Relaxed structures from a DFT study of an adlayer of IrCp on Ir(100)

They can include metastable forms and reference structures, such as a clean host or a free molecule. Learned potentials proposed many of the starting structures, and made any amorphous part.

A slab (C40H40Ir133), relaxed in rev-vdW-DF2 with the first 75 atoms held:
213
Lattice="13.643 0 0 0 13.643 0 0 0 27.5" pbc="T T F"
Ir 0 0 6
Ir 2.729 0 6
Ir 5.457 0 6
Ir 8.186 0 6
Ir 10.914 0 6
Ir 0 2.729 6
Ir 2.729 2.729 6
Ir 5.457 2.729 6
Ir 8.186 2.729 6
Ir 10.914 2.729 6
Ir 0 5.457 6
Ir 2.729 5.457 6
Ir 5.457 5.457 6
Ir 8.186 5.457 6
Ir 10.914 5.457 6
Ir 0 8.186 6
Ir 2.729 8.186 6
Ir 5.457 8.186 6
Ir 8.186 8.186 6
Ir 10.914 8.186 6
Ir 0 10.914 6
Ir 2.729 10.914 6
Ir 5.457 10.914 6
Ir 8.186 10.914 6
Ir 10.914 10.914 6
Ir 1.364 1.364 7.929
Ir 4.093 1.364 7.929
Ir 6.822 1.364 7.929
Ir 9.55 1.364 7.929
Ir 12.279 1.364 7.929
Ir 1.364 4.093 7.929
Ir 4.093 4.093 7.929
Ir 6.822 4.093 7.929
Ir 9.55 4.093 7.929
Ir 12.279 4.093 7.929
Ir 1.364 6.822 7.929
Ir 4.093 6.822 7.929
Ir 6.822 6.822 7.929
Ir 9.55 6.822 7.929
Ir 12.279 6.822 7.929
Ir 1.364 9.55 7.929
Ir 4.093 9.55 7.929
Ir 6.822 9.55 7.929
Ir 9.55 9.55 7.929
Ir 12.279 9.55 7.929
Ir 1.364 12.279 7.929
Ir 4.093 12.279 7.929
Ir 6.822 12.279 7.929
Ir 9.55 12.279 7.929
Ir 12.279 12.279 7.929
Ir 0 0 9.859
Ir 2.729 0 9.859
Ir 5.457 0 9.859
Ir 8.186 0 9.859
Ir 10.914 0 9.859
Ir 0 2.729 9.859
Ir 2.729 2.729 9.859
Ir 5.457 2.729 9.859
Ir 8.186 2.729 9.859
Ir 10.914 2.729 9.859
Ir 0 5.457 9.859
Ir 2.729 5.457 9.859
Ir 5.457 5.457 9.859
Ir 8.186 5.457 9.859
Ir 10.914 5.457 9.859
Ir 0 8.186 9.859
Ir 2.729 8.186 9.859
Ir 5.457 8.186 9.859
Ir 8.186 8.186 9.859
Ir 10.914 8.186 9.859
Ir 0 10.914 9.859
Ir 2.729 10.914 9.859
Ir 5.457 10.914 9.859
Ir 8.186 10.914 9.859
Ir 10.914 10.914 9.859
Ir 1.362 1.377 11.808
Ir 4.096 1.367 11.794
Ir 6.832 1.361 11.794
Ir 9.555 1.374 11.836
Ir 12.276 1.364 11.795
Ir 1.374 4.098 11.816
Ir 4.096 4.094 11.792
Ir 6.819 4.093 11.795
Ir 9.563 4.096 11.806
Ir 12.281 4.083 11.836
Ir 1.374 6.822 11.806
Ir 4.099 6.814 11.811
Ir 6.831 6.828 11.793
Ir 9.559 6.827 11.805
Ir 12.279 6.823 11.78
Ir 1.358 9.544 11.777
Ir 4.08 9.542 11.79
Ir 6.814 9.564 11.798
Ir 9.549 9.572 11.8
Ir 12.267 9.552 11.816
Ir 1.36 12.271 11.794
Ir 4.083 12.273 11.788
Ir 6.817 12.27 11.795
Ir 9.55 12.284 11.82
Ir 12.266 12.283 11.837
Ir 2.723 0.003 13.608
Ir 5.434 0.017 13.615
Ir 0.016 5.452 13.635
Ir 8.201 5.489 13.647
Ir 5.428 8.172 13.629
Ir 8.224 8.196 13.637
Ir 2.747 10.938 13.635
Ir 8.175 0.003 13.659
Ir 10.933 0.061 13.689
Ir 0.011 2.719 13.681
Ir 2.725 2.719 13.656
Ir 5.443 2.673 13.731
Ir 8.188 2.714 13.671
Ir 10.927 2.723 13.71
Ir 2.736 5.453 13.664
Ir 5.453 5.491 13.739
Ir 10.906 5.46 13.652
Ir 2.73 8.171 13.671
Ir 10.882 8.156 13.723
Ir 0.051 10.921 13.682
Ir 5.399 10.909 13.73
Ir 8.143 10.936 13.742
Ir 0.018 13.627 13.662
Ir 0.071 8.114 13.763
Ir 10.818 10.947 13.762
Ir 6.905 4.111 15.377
Ir 6.78 9.45 15.427
Ir 12.313 9.498 15.403
Ir 12.435 1.369 15.55
Ir 4.151 4.069 15.525
Ir 1.423 9.632 15.466
Ir 12.222 6.842 15.561
Ir 6.673 12.263 15.55
H 10.207 12.667 15.725
C 10.56 11.621 15.819
H 6.958 6.762 15.913
H 12.737 12.062 15.991
H 6.531 1.481 16.215
H 3.965 9.969 16.284
C 11.952 11.382 16.273
H 0.249 4.722 16.378
H 9.042 5.039 16.402
H 11.229 4.278 16.529
C 6.863 7.65 16.54
H 4.285 13.635 16.503
H 9.011 2.363 16.568
H 1.548 3.458 16.558
C 6.469 0.51 16.701
H 8.682 10.736 16.671
C 9.76 10.792 16.733
H 2.421 12.153 16.697
C 13.172 5.376 16.85
H 4.656 7.838 16.762
C 3.012 9.982 16.814
C 11.747 5.159 16.899
H 2.438 5.998 16.913
C 5.271 13.379 16.886
H 1.333 1.481 17.03
C 2.512 3.749 16.95
C 8.313 4.468 16.991
C 2.988 5.092 17.143
C 5.638 8.142 17.109
H 8.98 8.121 17.062
C 2.255 11.173 17.144
C 0.273 1.372 17.225
H 0.092 12.819 17.175
H 8.602 0.11 17.299
C 13.239 0.128 17.288
H 3.51 1.756 17.279
C 3.564 2.839 17.302
C 8.521 3.047 17.261
C 7.927 8.272 17.278
C 7.565 13.431 17.281
C 13.448 6.656 17.415
C 11.953 10.436 17.353
C 12.961 2.396 17.5
C 11.149 6.31 17.501
H 0.77 7.145 17.491
C 5.631 12.171 17.549
C 11.857 0.375 17.565
C 4.346 5.009 17.573
C 10.556 10.128 17.622
C 11.684 1.782 17.69
H 13.179 3.438 17.654
C 4.703 3.616 17.673
H 10.091 6.44 17.71
H 2.879 7.926 17.726
C 2.497 8.941 17.672
H 11.082 13.266 17.681
H 5.01 5.841 17.785
C 12.198 7.232 17.81
H 4.954 11.369 17.822
C 7.048 12.211 17.798
H 10.757 2.298 17.929
H 5.661 3.233 18.015
H 12.765 10.288 18.06
C 7.75 5.02 18.22
H 12.081 8.186 18.307
C 5.958 8.887 18.279
C 1.442 10.881 18.27
H 7.618 11.445 18.309
H 7.488 6.063 18.379
C 7.357 8.956 18.386
H 10.211 9.448 18.401
C 8.077 2.779 18.552
C 1.58 9.517 18.583
H 0.8 11.588 18.792
H 5.237 9.353 18.95
H 8.074 1.808 19.045
C 7.62 4.001 19.143
H 7.909 9.48 19.165
H 1.046 8.984 19.369
H 7.208 4.099 20.148

A slab (C40H40Ir133), relaxed in rev-vdW-DF2 with the first 75 atoms held:
213
Lattice="13.643 0 0 0 13.643 0 0 0 27.5" pbc="T T F"
Ir 0 0 6
Ir 2.729 0 6
Ir 5.457 0 6
Ir 8.186 0 6
Ir 10.914 0 6
Ir 0 2.729 6
Ir 2.729 2.729 6
Ir 5.457 2.729 6
Ir 8.186 2.729 6
Ir 10.914 2.729 6
Ir 0 5.457 6
Ir 2.729 5.457 6
Ir 5.457 5.457 6
Ir 8.186 5.457 6
Ir 10.914 5.457 6
Ir 0 8.186 6
Ir 2.729 8.186 6
Ir 5.457 8.186 6
Ir 8.186 8.186 6
Ir 10.914 8.186 6
Ir 0 10.914 6
Ir 2.729 10.914 6
Ir 5.457 10.914 6
Ir 8.186 10.914 6
Ir 10.914 10.914 6
Ir 1.364 1.364 7.929
Ir 4.093 1.364 7.929
Ir 6.822 1.364 7.929
Ir 9.55 1.364 7.929
Ir 12.279 1.364 7.929
Ir 1.364 4.093 7.929
Ir 4.093 4.093 7.929
Ir 6.822 4.093 7.929
Ir 9.55 4.093 7.929
Ir 12.279 4.093 7.929
Ir 1.364 6.822 7.929
Ir 4.093 6.822 7.929
Ir 6.822 6.822 7.929
Ir 9.55 6.822 7.929
Ir 12.279 6.822 7.929
Ir 1.364 9.55 7.929
Ir 4.093 9.55 7.929
Ir 6.822 9.55 7.929
Ir 9.55 9.55 7.929
Ir 12.279 9.55 7.929
Ir 1.364 12.279 7.929
Ir 4.093 12.279 7.929
Ir 6.822 12.279 7.929
Ir 9.55 12.279 7.929
Ir 12.279 12.279 7.929
Ir 0 0 9.859
Ir 2.729 0 9.859
Ir 5.457 0 9.859
Ir 8.186 0 9.859
Ir 10.914 0 9.859
Ir 0 2.729 9.859
Ir 2.729 2.729 9.859
Ir 5.457 2.729 9.859
Ir 8.186 2.729 9.859
Ir 10.914 2.729 9.859
Ir 0 5.457 9.859
Ir 2.729 5.457 9.859
Ir 5.457 5.457 9.859
Ir 8.186 5.457 9.859
Ir 10.914 5.457 9.859
Ir 0 8.186 9.859
Ir 2.729 8.186 9.859
Ir 5.457 8.186 9.859
Ir 8.186 8.186 9.859
Ir 10.914 8.186 9.859
Ir 0 10.914 9.859
Ir 2.729 10.914 9.859
Ir 5.457 10.914 9.859
Ir 8.186 10.914 9.859
Ir 10.914 10.914 9.859
Ir 1.362 1.379 11.807
Ir 4.098 1.363 11.798
Ir 6.832 1.358 11.796
Ir 9.553 1.37 11.839
Ir 12.276 1.36 11.797
Ir 1.374 4.1 11.816
Ir 4.091 4.094 11.788
Ir 6.816 4.091 11.79
Ir 9.568 4.094 11.795
Ir 12.283 4.085 11.832
Ir 1.374 6.823 11.81
Ir 4.103 6.819 11.818
Ir 6.831 6.83 11.798
Ir 9.559 6.833 11.806
Ir 12.282 6.831 11.789
Ir 1.357 9.544 11.771
Ir 4.083 9.547 11.801
Ir 6.814 9.565 11.794
Ir 9.549 9.581 11.811
Ir 12.269 9.552 11.816
Ir 1.354 12.273 11.797
Ir 4.084 12.268 11.796
Ir 6.82 12.267 11.792
Ir 9.55 12.281 11.83
Ir 12.267 12.281 11.845
Ir 2.718 0.004 13.609
Ir 5.433 0.01 13.607
Ir 0.017 5.449 13.634
Ir 8.207 5.471 13.633
Ir 10.903 5.458 13.642
Ir 5.444 8.172 13.619
Ir 8.211 8.191 13.615
Ir 2.739 10.928 13.612
Ir 8.177 0.001 13.655
Ir 10.937 0.065 13.697
Ir 0.011 2.721 13.681
Ir 2.725 2.719 13.657
Ir 5.439 2.68 13.723
Ir 8.192 2.718 13.668
Ir 10.923 2.728 13.707
Ir 2.737 5.454 13.664
Ir 5.451 5.479 13.733
Ir 2.726 8.185 13.654
Ir 10.887 8.164 13.726
Ir 0.064 10.905 13.679
Ir 5.428 10.903 13.726
Ir 8.138 10.931 13.749
Ir 0.019 13.638 13.67
Ir 0.087 8.12 13.779
Ir 10.84 10.934 13.77
Ir 6.9 4.109 15.376
Ir 12.315 9.478 15.414
Ir 4.155 4.065 15.537
Ir 12.422 1.405 15.56
Ir 12.212 6.821 15.551
Ir 6.799 9.528 15.576
Ir 1.402 9.669 15.595
Ir 6.655 12.268 15.582
H 10.387 12.77 15.678
H 7.181 6.592 15.753
C 10.643 11.692 15.796
H 6.628 1.564 16.005
H 12.837 11.988 16.035
H 4.211 9.923 16.121
H 0.08 4.564 16.297
C 12.003 11.354 16.284
H 4.333 0.198 16.384
C 7.043 7.462 16.387
H 1.523 3.524 16.522
H 11.059 4.282 16.486
H 8.966 5.103 16.452
H 4.822 7.55 16.518
H 2.71 12.127 16.498
C 6.529 0.637 16.565
H 9.019 2.438 16.617
H 8.684 11.07 16.647
C 3.279 9.951 16.678
C 9.755 10.992 16.731
C 13.06 5.261 16.79
C 5.777 7.952 16.841
H 9.142 8.159 16.756
C 5.301 13.574 16.803
C 2.489 3.776 16.936
C 11.628 5.13 16.857
H 2.477 6.015 16.902
C 2.487 11.135 16.888
C 8.255 4.513 17.044
C 8.081 8.258 16.965
H 0.198 12.915 17.042
H 1.297 1.625 17.064
C 3.002 5.1 17.148
H 8.64 0.217 17.218
C 13.284 0.171 17.245
C 0.246 1.452 17.247
C 7.59 13.578 17.221
H 3.418 1.753 17.268
C 3.507 2.833 17.298
C 8.51 3.103 17.315
C 2.63 8.851 17.338
C 13.426 6.505 17.386
H 3 7.835 17.406
C 11.889 10.413 17.367
C 11.894 0.319 17.55
C 11.111 6.303 17.485
H 0.786 6.896 17.469
C 12.876 2.402 17.572
C 4.348 4.972 17.602
C 10.47 10.263 17.637
C 1.343 10.749 17.635
C 5.607 12.426 17.587
H 11.162 13.168 17.649
C 11.64 1.706 17.731
C 4.664 3.569 17.692
H 10.068 6.492 17.717
C 6.029 9.056 17.703
H 13.033 3.445 17.787
H 5.036 5.774 17.848
C 12.216 7.156 17.799
C 7.451 9.23 17.783
C 1.423 9.342 17.899
H 4.889 11.697 17.948
C 7.023 12.445 17.854
H 10.69 2.161 18
H 5.608 3.157 18.038
H 0.558 11.404 17.992
H 12.636 10.21 18.13
H 5.286 9.632 18.243
C 7.684 5.048 18.275
H 12.143 8.111 18.306
H 7.405 6.086 18.444
H 10.073 9.633 18.433
H 7.962 9.959 18.396
H 0.704 8.772 18.479
H 7.567 11.747 18.476
C 8.068 2.817 18.601
H 8.085 1.842 19.09
C 7.577 4.024 19.195
H 7.162 4.108 20.2

A slab (C40H40Ir133), relaxed in rev-vdW-DF2 with the first 75 atoms held:
213
Lattice="13.643 0 0 0 13.643 0 0 0 27.5" pbc="T T F"
Ir 0 0 6
Ir 2.729 0 6
Ir 5.457 0 6
Ir 8.186 0 6
Ir 10.914 0 6
Ir 0 2.729 6
Ir 2.729 2.729 6
Ir 5.457 2.729 6
Ir 8.186 2.729 6
Ir 10.914 2.729 6
Ir 0 5.457 6
Ir 2.729 5.457 6
Ir 5.457 5.457 6
Ir 8.186 5.457 6
Ir 10.914 5.457 6
Ir 0 8.186 6
Ir 2.729 8.186 6
Ir 5.457 8.186 6
Ir 8.186 8.186 6
Ir 10.914 8.186 6
Ir 0 10.914 6
Ir 2.729 10.914 6
Ir 5.457 10.914 6
Ir 8.186 10.914 6
Ir 10.914 10.914 6
Ir 1.364 1.364 7.929
Ir 4.093 1.364 7.929
Ir 6.822 1.364 7.929
Ir 9.55 1.364 7.929
Ir 12.279 1.364 7.929
Ir 1.364 4.093 7.929
Ir 4.093 4.093 7.929
Ir 6.822 4.093 7.929
Ir 9.55 4.093 7.929
Ir 12.279 4.093 7.929
Ir 1.364 6.822 7.929
Ir 4.093 6.822 7.929
Ir 6.822 6.822 7.929
Ir 9.55 6.822 7.929
Ir 12.279 6.822 7.929
Ir 1.364 9.55 7.929
Ir 4.093 9.55 7.929
Ir 6.822 9.55 7.929
Ir 9.55 9.55 7.929
Ir 12.279 9.55 7.929
Ir 1.364 12.279 7.929
Ir 4.093 12.279 7.929
Ir 6.822 12.279 7.929
Ir 9.55 12.279 7.929
Ir 12.279 12.279 7.929
Ir 0 0 9.859
Ir 2.729 0 9.859
Ir 5.457 0 9.859
Ir 8.186 0 9.859
Ir 10.914 0 9.859
Ir 0 2.729 9.859
Ir 2.729 2.729 9.859
Ir 5.457 2.729 9.859
Ir 8.186 2.729 9.859
Ir 10.914 2.729 9.859
Ir 0 5.457 9.859
Ir 2.729 5.457 9.859
Ir 5.457 5.457 9.859
Ir 8.186 5.457 9.859
Ir 10.914 5.457 9.859
Ir 0 8.186 9.859
Ir 2.729 8.186 9.859
Ir 5.457 8.186 9.859
Ir 8.186 8.186 9.859
Ir 10.914 8.186 9.859
Ir 0 10.914 9.859
Ir 2.729 10.914 9.859
Ir 5.457 10.914 9.859
Ir 8.186 10.914 9.859
Ir 10.914 10.914 9.859
Ir 1.365 1.379 11.806
Ir 4.098 1.366 11.797
Ir 6.833 1.359 11.796
Ir 9.555 1.371 11.839
Ir 12.275 1.362 11.797
Ir 1.375 4.098 11.817
Ir 4.093 4.091 11.788
Ir 6.819 4.093 11.792
Ir 9.569 4.095 11.8
Ir 12.282 4.084 11.835
Ir 1.377 6.822 11.808
Ir 4.101 6.817 11.815
Ir 6.831 6.831 11.799
Ir 9.557 6.831 11.807
Ir 12.277 6.824 11.78
Ir 1.36 9.542 11.778
Ir 4.084 9.547 11.798
Ir 6.815 9.564 11.796
Ir 9.546 9.582 11.812
Ir 12.265 9.552 11.814
Ir 1.363 12.271 11.79
Ir 4.084 12.268 11.792
Ir 6.818 12.266 11.792
Ir 9.548 12.282 11.824
Ir 12.268 12.281 11.837
Ir 2.721 0.002 13.606
Ir 5.433 0.012 13.604
Ir 0.015 5.452 13.635
Ir 8.206 5.479 13.64
Ir 5.44 8.172 13.618
Ir 8.211 8.192 13.621
Ir 2.746 10.941 13.637
Ir 8.177 -0.001 13.654
Ir 10.938 0.065 13.696
Ir 0.013 2.722 13.678
Ir 2.728 2.72 13.662
Ir 5.444 2.681 13.727
Ir 8.193 2.716 13.667
Ir 10.929 2.725 13.711
Ir 2.739 5.452 13.667
Ir 5.451 5.478 13.729
Ir 10.905 5.462 13.654
Ir 2.73 8.17 13.674
Ir 10.883 8.16 13.725
Ir 0.054 10.924 13.677
Ir 5.419 10.903 13.727
Ir 0.022 13.626 13.659
Ir 0.068 8.106 13.759
Ir 8.137 10.932 13.752
Ir 10.831 10.948 13.767
Ir 6.916 4.11 15.376
Ir 12.318 9.495 15.399
Ir 12.454 1.38 15.549
Ir 4.155 4.071 15.538
Ir 1.418 9.622 15.451
Ir 12.216 6.842 15.565
Ir 6.773 9.538 15.572
Ir 6.658 12.273 15.573
H 10.396 12.786 15.702
H 6.933 6.588 15.802
C 10.671 11.711 15.801
H 6.87 1.546 16.042
H 12.872 12.022 15.993
H 4.427 0.417 16.226
H 3.93 9.998 16.268
C 12.044 11.388 16.262
H 0.295 4.78 16.392
H 9.04 5.066 16.395
C 6.87 7.479 16.421
C 6.64 0.631 16.58
H 9.096 2.402 16.592
H 1.558 3.534 16.634
H 11.281 4.276 16.561
H 4.659 7.761 16.591
C 5.332 0.047 16.703
H 8.736 11.039 16.678
C 9.812 10.978 16.74
H 2.352 12.14 16.665
H 9.029 8.011 16.75
C 2.99 9.985 16.825
H 1.376 1.521 16.94
C 11.784 5.168 16.923
C 13.205 5.416 16.867
H 2.514 6.057 16.943
C 5.655 8.081 16.883
C 2.537 3.807 17
C 8.33 4.483 16.998
C 7.981 8.203 16.962
C 2.215 11.17 17.145
C 0.327 1.399 17.18
C 3.048 5.139 17.168
H 0.174 12.843 17.163
C 13.312 0.146 17.277
C 8.599 3.078 17.289
C 11.977 10.449 17.347
C 7.569 13.466 17.308
H 8.635 0.004 17.407
H 3.476 1.795 17.365
C 3.568 2.875 17.35
C 13.455 6.709 17.417
C 13.008 2.413 17.474
C 11.165 6.311 17.52
H 0.766 7.22 17.483
C 5.456 12.504 17.479
C 11.938 0.376 17.594
H 13.214 3.458 17.615
C 4.409 5.022 17.578
C 10.56 10.255 17.627
C 11.746 1.781 17.708
C 4.735 3.623 17.689
H 10.108 6.412 17.745
C 6.01 9.188 17.702
H 4.639 11.841 17.747
H 11.178 13.256 17.74
H 5.098 5.834 17.785
C 12.193 7.26 17.814
H 2.969 7.965 17.835
C 2.566 8.972 17.765
C 7.446 9.244 17.761
C 6.84 12.379 17.858
H 10.821 2.287 17.972
H 5.688 3.221 18.022
H 12.777 10.258 18.059
C 7.775 5.033 18.233
H 5.317 9.839 18.225
H 12.054 8.215 18.304
H 8.035 9.944 18.341
C 1.459 10.897 18.312
H 7.488 6.07 18.391
H 10.177 9.607 18.417
H 7.249 11.619 18.51
C 8.182 2.809 18.586
C 1.665 9.553 18.68
H 0.809 11.6 18.829
H 8.219 1.844 19.09
C 7.689 4.023 19.169
H 1.182 9.037 19.509
H 7.291 4.119 20.179

A slab (C40H40Ir133), relaxed in rev-vdW-DF2 with the first 75 atoms held:
213
Lattice="13.643 0 0 0 13.643 0 0 0 27.5" pbc="T T F"
Ir 0 0 6
Ir 2.729 0 6
Ir 5.457 0 6
Ir 8.186 0 6
Ir 10.914 0 6
Ir 0 2.729 6
Ir 2.729 2.729 6
Ir 5.457 2.729 6
Ir 8.186 2.729 6
Ir 10.914 2.729 6
Ir 0 5.457 6
Ir 2.729 5.457 6
Ir 5.457 5.457 6
Ir 8.186 5.457 6
Ir 10.914 5.457 6
Ir 0 8.186 6
Ir 2.729 8.186 6
Ir 5.457 8.186 6
Ir 8.186 8.186 6
Ir 10.914 8.186 6
Ir 0 10.914 6
Ir 2.729 10.914 6
Ir 5.457 10.914 6
Ir 8.186 10.914 6
Ir 10.914 10.914 6
Ir 1.364 1.364 7.929
Ir 4.093 1.364 7.929
Ir 6.822 1.364 7.929
Ir 9.55 1.364 7.929
Ir 12.279 1.364 7.929
Ir 1.364 4.093 7.929
Ir 4.093 4.093 7.929
Ir 6.822 4.093 7.929
Ir 9.55 4.093 7.929
Ir 12.279 4.093 7.929
Ir 1.364 6.822 7.929
Ir 4.093 6.822 7.929
Ir 6.822 6.822 7.929
Ir 9.55 6.822 7.929
Ir 12.279 6.822 7.929
Ir 1.364 9.55 7.929
Ir 4.093 9.55 7.929
Ir 6.822 9.55 7.929
Ir 9.55 9.55 7.929
Ir 12.279 9.55 7.929
Ir 1.364 12.279 7.929
Ir 4.093 12.279 7.929
Ir 6.822 12.279 7.929
Ir 9.55 12.279 7.929
Ir 12.279 12.279 7.929
Ir 0 0 9.859
Ir 2.729 0 9.859
Ir 5.457 0 9.859
Ir 8.186 0 9.859
Ir 10.914 0 9.859
Ir 0 2.729 9.859
Ir 2.729 2.729 9.859
Ir 5.457 2.729 9.859
Ir 8.186 2.729 9.859
Ir 10.914 2.729 9.859
Ir 0 5.457 9.859
Ir 2.729 5.457 9.859
Ir 5.457 5.457 9.859
Ir 8.186 5.457 9.859
Ir 10.914 5.457 9.859
Ir 0 8.186 9.859
Ir 2.729 8.186 9.859
Ir 5.457 8.186 9.859
Ir 8.186 8.186 9.859
Ir 10.914 8.186 9.859
Ir 0 10.914 9.859
Ir 2.729 10.914 9.859
Ir 5.457 10.914 9.859
Ir 8.186 10.914 9.859
Ir 10.914 10.914 9.859
Ir 4.103 1.37 11.823
Ir 6.816 1.362 11.789
Ir 9.533 1.356 11.832
Ir 12.28 1.371 11.788
Ir 1.375 4.096 11.793
Ir 4.092 4.093 11.821
Ir 6.836 4.096 11.837
Ir 9.545 4.093 11.801
Ir 12.3 4.094 11.825
Ir 1.375 6.816 11.809
Ir 4.09 6.824 11.78
Ir 6.822 6.817 11.799
Ir 9.552 6.826 11.795
Ir 12.29 6.819 11.793
Ir 4.091 9.545 11.784
Ir 6.829 9.546 11.795
Ir 9.554 9.546 11.791
Ir 12.273 9.529 11.808
Ir 1.349 9.56 11.799
Ir 1.359 12.276 11.777
Ir 4.088 12.279 11.791
Ir 6.83 12.284 11.812
Ir 9.539 12.267 11.798
Ir 12.29 12.281 11.821
Ir 1.335 1.357 11.852
Ir 10.899 2.748 13.622
Ir 5.457 5.47 13.648
Ir 5.477 8.215 13.611
Ir 13.636 8.199 13.646
Ir 2.746 10.895 13.611
Ir 5.455 10.923 13.603
Ir 8.174 10.92 13.645
Ir 10.928 10.921 13.629
Ir 2.716 13.599 13.641
Ir 10.916 13.616 13.637
Ir 2.752 2.683 13.684
Ir 5.493 2.722 13.667
Ir 8.171 2.715 13.697
Ir 13.598 2.712 13.742
Ir 0.003 5.413 13.723
Ir 8.183 5.461 13.683
Ir 10.948 5.45 13.653
Ir 2.728 8.231 13.725
Ir 8.14 8.21 13.74
Ir 10.959 8.198 13.742
Ir 0.002 10.926 13.673
Ir 5.455 13.63 13.679
Ir 8.171 13.64 13.688
Ir 2.808 5.529 13.768
Ir 13.627 13.636 13.794
Ir 9.586 6.771 15.384
Ir 6.746 1.321 15.547
Ir 12.107 1.348 15.48
Ir 1.4 4.179 15.532
Ir 1.324 6.854 15.486
Ir 9.552 9.509 15.523
Ir 1.465 12.178 15.477
Ir 4.125 7.027 15.588
H 3.636 1.388 15.722
C 2.981 2.267 15.791
H 4.347 4.055 16.005
H 0.988 1.316 16.237
H 6.268 8.98 16.225
H 9.253 12.267 16.19
H 9.938 3.102 16.311
C 3.437 3.566 16.34
H 12.416 6.588 16.301
H 9.585 0.483 16.427
C 1.657 2.143 16.442
H 6.897 6.37 16.353
H 13.552 8.97 16.533
H 2.09 9.626 16.545
H 4.048 11.499 16.521
H 11.686 11.177 16.591
H 8.189 4.417 16.666
H 10.816 5.06 16.708
C 5.671 8.213 16.714
C 9.447 11.344 16.726
C 10.446 0.987 16.84
C 10.635 2.403 16.76
C 6.003 6.817 16.775
C 13.293 6.786 16.922
C 1.996 10.643 16.909
C 10.744 10.757 16.936
C 3.038 11.641 16.902
C 0.207 8.103 17.122
C 10.02 5.648 17.185
C 8.449 10.451 17.246
H 7.377 10.628 17.239
C 11.925 2.703 17.284
H 12.381 3.686 17.294
H 5.648 12.789 17.302
C 6.103 0.129 17.378
C 11.607 0.407 17.445
C 5.419 1.383 17.372
H 4.352 1.528 17.377
C 2.605 4.002 17.407
C 8.699 5.046 17.396
C 4.413 8.393 17.359
C 0.81 11.253 17.441
C 2.48 12.854 17.421
C 7.49 0.4 17.545
C 6.388 2.427 17.477
C 1.504 3.099 17.488
H 6.192 3.493 17.515
C 4.972 6.146 17.502
H 3.895 9.333 17.493
C 10.544 9.479 17.536
H 2.999 0.151 17.557
C 7.667 1.814 17.606
H 13.503 10.762 17.621
C 12.516 1.478 17.725
C 9.123 9.285 17.722
C 1.117 12.607 17.748
H 11.752 13.003 17.685
H 8.261 13.293 17.66
H 8.591 2.347 17.779
H 4.963 5.098 17.775
C 3.972 7.11 17.836
H 11.323 8.767 17.788
H 2.739 4.869 18.043
C 13.627 6.026 18.106
H 13.465 1.389 18.236
H 0.719 3.159 18.233
H 8.667 8.403 18.164
H 0.43 13.316 18.186
H 13.312 5.009 18.31
C 10.334 6.331 18.44
H 3.053 6.936 18.387
C 0.834 8.116 18.402
C 8.247 5.415 18.649
H 11.277 6.822 18.663
H 1.36 8.958 18.849
C 0.686 6.845 18.993
H 7.286 5.154 19.092
C 9.268 6.194 19.298
H 1.073 6.547 19.968
H 9.201 6.601 20.307
